ordered CaSe0.2S0.8 in C2/m, H at an interstitial site, in the growth that favours it most; r2SCAN with HSE06 band edges; formation energy with Fermi level at valence band top (charge +1): 0.29 eV; formation energy with Fermi level at valence band top (charge -1): 4.26 eV
Cu2Ti0.25La0.75In in Fm-3m, random alloy; r²SCAN; volume: 19.0 Å³ per atom